Simulation summary

Within GGA-PBEsol, sulfur replacing silver at the pure edge (1/2)⟨110⟩ dislocation in Ag (space group Fm-3m) (slip vector 1/2⟨110⟩ on (111), line sense along ⟨112⟩, one defect per 9.9 Å of dislocation length) is found to have a shortest interatomic distance to S in the bulk crystal of 2.87 Å and a q_Löwdin(S), bulk of -0.73 e.
Sulfur on the antimony sublattice at the Al-core 30° Shockley partial dislocation in AlSb (space group F-43m) (Burgers vector 1/6⟨112⟩, line along ⟨110⟩, glide plane (111), core structure: glide set, with its core atoms paired along the line, one defect per 17.5 Å of line) was studied in r²SCAN, where its dNN(S), bulk, q = +1 equals 2.53 Å and its Löwdin atomic charge on S in the bulk (q = +1) equals -0.25 e.